Simulation summary

- rhombohedral O8W3Zn3 in #166: r²SCAN bulk modulus 148 GPa
- cubic SFMO (Sr2FeMoO6) in #225: r²SCAN shear modulus 89 GPa, Young's modulus 229 GPa
- hexagonal Ca3MnN3 in #176: r²SCAN density 3.25 g/cm³, energy above competing phases 24 meV/atom, cohesive energy 4.43 eV/atom
- cubic NiSiZr in #216: HSE calculated band gap 1.0 eV
- orthorhombic In3IrRh2 in #71: r²SCAN net magnetic moment 0.0 μB/atom
- triclinic Ag16FO47PdTa15 in #1, (010) facet: r²SCAN surface energy 1.1 J/m2
- orthorhombic Ga2Zr in #65, (100) facet: r²SCAN surface energy 1.2 J/m2
- Dy2Ge2O7 in Fd-3m, (211) surface: r²SCAN (remark: 4f levels left out) ionization energy 5.8 eV
- La12OCl34 in Pm: r²SCAN density 3.75 g/cm³, energy above competing phases 31 meV/atom, cohesive energy 4.81 eV/atom
- tetragonal PdRe2Ta5 in #123, (100) facet: r²SCAN surface energy 2.8 J/m2
- monoclinic Ga2KS4Tl in #15: r²SCAN density 4.23 g/cm³, energy above competing phases 1 meV/atom, cohesive energy 3.55 eV/atom
- monoclinic O9ScV3 in #12: r2SCAN+U density 3.69 g/cm³, energy above competing phases 29 meV/atom
- rhombohedral Cd2SSe in #166: r2SCAN+rVV10 density 6.55 g/cm³, energy above competing phases 57 meV/atom, cohesive energy 2.81 eV/atom
- monoclinic CaCdIn6Na6O18Sr4 in #5: r²SCAN formation energy -2.1 eV/atom
- AgZn3ScO5 in R3m: HSE calculated least direct gap 2.87 eV, calculated band gap with spin-orbit coupling 2.62 eV
- cubic FeSnTi in #216: r²SCAN (remark: the magnetic order is undecided) net magnetic moment 0.5 μB/atom